Computed values

At the LDA level, an ultrathin sheet of monoclinic NbZrSe4 (P2/m, #10) (number of layers: 2) shows a density of states within about 0.2 eV of the Fermi level of 0.469 states/eV per atom.